Simulation summary

## CSZr₂ MAX phase, chlorine-on-sulfur substitution (Cl_{S}), 1 in every 8 substituted
PBEsol results
N(E) within ~0.4 eV of E_F: 0.257 states/eV per atom

## C15 HfNi₂ (#227)
r2SCAN results
N(E) within ~0.4 eV of E_F: 0.654 states/eV per atom

## CdCu₃O₄ (#156), neutral oxygen vacancy (V_{O}) (site 3 of 4), supercell size: 32 atoms
r2SCAN results
N(E) within ~0.4 eV of E_F: 0.772 states/eV per atom

## TiMoC2 (R-3m), neutral Mo vacancy, 28-atom cell
PBE results
N(E) within ~0.4 eV of E_F: 0.343 states/eV per atom

## Ti3IrSi4 (Pm), Fe substituting for Ir, 1 in 4
LDA results
N(E) within ~0.4 eV of E_F: 0.557 states/eV per atom

## Nb₂P₃Ta (#187), neutral phosphorus vacancy (V_{P}) (next to 3 Nb and 3 Ta), supercell size: 24 atoms
LAK results
N(E) within ~0.4 eV of E_F: 0.312 states/eV per atom

## Mo₂Te₈TiW (#8), bismuth-on-tellurium substitution (Bi_{Te}) (site 2 of 4), 1 in every 16 substituted
rev-vdW-DF2 results
remark: doubtful: the average over energy may be far from the value at the Fermi level itself, and can even change the other way
N(E) within ~0.4 eV of E_F: 0.431 states/eV per atom

## MoSi₆Ti₂ (#21), vanadium-on-molybdenum substitution, 1 in every 4 substituted
r2SCAN results
N(E) within ~0.4 eV of E_F: 0.298 states/eV per atom